Simulation summary

At the HSE06 level, orthorhombic HfZrO$_{4}$ (P2$_{1}$2$_{1}$2) shows a volume of 12.3 Å³/atom.
At the r2SCAN level, a (112)-oriented orthorhombic ThAuAl$_{2}$ surface (Cmcm) shows a surface energy per unit area of 1.07 J m⁻².
At the r2SCAN+D4 level, rhombohedral LaHBr (R$\bar{3}$m) shows a bulk modulus B of 25 GPa.
At the r2SCAN level, orthorhombic Pd$_{5}$Al$_{2}$ (Ibam) shows a ΔE$_{f}$ of -0.69 eV atom⁻¹.
According to r2SCAN, cubic Zr$_{2}$Ru (Fd$\bar{3}$m) has a ΔE$_{f}$ of -0.37 eV atom⁻¹.
According to HSE06, tetragonal Cs$_{4}$ZrTe$_{4}$ (P4$_{2}$/nmc) has a computed lowest direct bandgap of 3.10 eV.
According to r2SCAN, monoclinic PrY$_{3}$Bi$_{8}$Ta$_{4}$O$_{28}$ (P2/m) has a volume of 14.7 Å³/atom.
According to PBEsol, tetragonal LaRhGe$_{3}$ (I4mm) has a rigidity modulus of 51 GPa and an elastic modulus of 133 GPa.